DFT results

compound & system & theory & remark & result \\
\hline
zinc-blende-type GaN alloyed with Zn and Zr at cation fractions of 16.7% and 16.7%, respectively & zero stress, one Ga₃₂Zn₈Zr₈N₄₈ special quasirandom structure (SQS) & r2SCAN meta-GGA & not checked against measurements; sensitive to the k-mesh or electronic state & energy relative to the wurtzite phase 14.9 meV per formula unit \\
bare Ir(111) & N atom (bonded to 2 C and Ta, and to Ir of the surface; one of 3 alike) of intact adsorbed Ta(NMe2)5, coverage 0.98 per nm² & RPBE ΔSCF on r²SCAN+rVV10 geometries & not checked against measurements; partly dissociated, with a bond stretched by over 18% & core-level N 1s binding-energy shift (relative to N bonded to 2 C and Ta in gaseous Ta(NMe2)5, 1.45, 1.45 and 2.04 Å from its heavy neighbours, after adding the adsorbate-free surface's work function) 1.14 eV \\